formula & space group & case & theory & result \\
\hline
sodium tantalum bismuth oxide (Na2TaBiO6) & R3, no. 146 & external pressure of 8 GPa & r2SCAN & calculated band gap 2.23 eV \\
CaMnS2O8 & C2/m, no. 12 & constrained to the CaCoS2O8 lattice & LDA & calculated band gap 2.29 eV \\
strontium magnesium zinc silicide (SrMgZn2Si2) & P-3m1, no. 164 & - & PBEsol & basal-plane ρλ 26.86 10⁻¹⁶ Ω m²; ρλ along the c-axis 40.91 10⁻¹⁶ Ω m²; ν (Hill average) 0.263; polycrystalline longitudinal sound velocity 4.939 km s⁻¹; polycrystalline shear wave velocity 2.802 km s⁻¹; Debye temperature from elastic wave velocities 344.8 K \\
Ti3S5Se & R3 & - & r2SCAN+D3(BJ) & cell volume per atom 19.6 Å³/atom \\